Computed values

formula; system; method; remark; result
low-density a-InGaZnO4 model with ρ = 5.24 g·cm⁻³; O atom (bonded to 2 In and 1 Ga at 1.83 to 2.19 Å), quenched sample no. 1, free of defects; DFT (r2SCAN); "such values missed their lab check; a learned potential made the glass"; "¹⁷O C_Q 5.05 MHz; quadrupole asymmetry parameter η 0.55"
amorphous Ga2O3 (a-Ga2O3); "O atom (bonded to 3 Ga; 2.69 Å from the defect) at interstitial H (charge -1; as a hydroxyl; nearest metals Ga at 2.3 Å, Ga at 2.5 Å, Ga at 2.6 Å, Ga at 2.9 Å and Ga at 3.2 Å)"; DFT (r2SCAN); "such values missed their lab check; a learned potential made the glass; metals trap two of the electrons, and in HSE06 such forms are almost never as stable as charge +1; includes a lasting rearrangement of the glass"; "¹⁷O C_Q 5.76 MHz; quadrupole asymmetry parameter η 0.41"
amorphous In-Ga-Zn oxide (In:Ga:Zn = 3:1:2); "O atom (bonded to 2 In and 1 Ga; 3.24 Å from the defect) at an O vacancy holding one H (charge -1; as H on metal; the missing O was bonded to 2 In and 1 Ga; nearest metals In at 2.0 Å, In at 2.3 Å, Ga at 2.4 Å, Ga at 3.0 Å and Zn at 3.5 Å)"; HSE06 on r2SCAN geometries; "such values missed their lab check; a learned potential made the glass; metals trap two of the electrons, and in HSE06 such forms are almost never as stable as charge +1"; ¹⁷O C_Q 6.71 MHz
a-InGaZnO (In:Ga:Zn = 2:1:2); "O atom (bonded to 2 In, 1 Ga and 1 Zn; 2.68 Å from the defect) at interstitial H (charge -1; as a hydroxyl; nearest metals Zn at 2.4 Å, Ga at 2.5 Å, Ga at 2.6 Å, In at 2.8 Å and Ga at 2.8 Å)"; LAK on r2SCAN geometries; "such values missed their lab check; a learned potential made the glass; the structure isn't a minimum in HSE06; it may ionize in a larger cell; metals trap two of the electrons, and in HSE06 such forms are almost never as stable as charge +1; includes a lasting rearrangement of the glass"; ¹⁷O C_Q -2.58 MHz
a-InGaZnO (In:Ga:Zn = 1:1:4); "O atom (bonded to 1 In and 3 Zn; 2.09 Å from the defect) at interstitial H (charge -1; as H on metal; nearest metals Ga at 1.5 Å, In at 2.3 Å, Zn at 2.5 Å, Zn at 2.5 Å and Zn at 3.1 Å)"; HSE06 on r2SCAN geometries; "such values missed their lab check; a learned potential made the glass; usually not the lowest form at this charge; includes a lasting rearrangement of the glass; the sign means little, as η is near 1"; ¹⁷O C_Q -2.54 MHz
amorphous In-Ga-Zn oxide (In:Ga:Zn = 1:2:1); "O atom (bonded to 1 In and 2 Ga; 3.98 Å from the defect) at an O vacancy holding one H (charge -1; as H on metal; the missing O was bonded to 1 In, 2 Ga and 1 Zn; nearest metals Ga at 1.6 Å, In at 1.8 Å, Ga at 2.1 Å, Zn at 2.6 Å and Zn at 3.6 Å)"; DFT (r2SCAN); "such values missed their lab check; a learned potential made the glass; metals trap two of the electrons, and in HSE06 such forms are almost never as stable as charge +1"; "¹⁷O C_Q 5.49 MHz; quadrupole asymmetry parameter η 0.56"
a-InGaZnO (In:Ga:Zn = 4:1:1); O atom (bonded to 2 In and 1 Ga at 1.82 to 2.16 Å), quenched sample no. 3, free of defects; HSE06 on r2SCAN geometries; "such values missed their lab check; a learned potential made the glass"; ¹⁷O C_Q 5.71 MHz
a-InGaZnO (In:Ga:Zn = 4:2:3); "O atom (bonded to 1 In and 3 Zn; 3.91 Å from the defect) at an O vacancy (charge +2; the missing O was bonded to 2 In and 2 Zn; nearest metals In at 2.2 Å, Zn at 2.3 Å, Zn at 2.4 Å, In at 2.5 Å and In at 3.4 Å)"; HSE06 on r2SCAN geometries; "such values missed their lab check; a learned potential made the glass"; ¹⁷O C_Q -3.49 MHz